Formula  Space group  Method  m$_e$* (DOS) [mₑ]  Effective conduction band density of states (300 K) [cm⁻³]  Energy separation to the next conduction band of the same spin [eV]  Exchange splitting between the conduction band minima of the two spin channels [eV]  Density-of-states mass m$_d$* for holes [mₑ]  Valence-band effective DOS at 300 K [cm⁻³]
MnPuF$_6$  Fm$\bar{3}$m  r²SCAN+U  7.8  5.4e+20  0.05  1.92  38  6e+21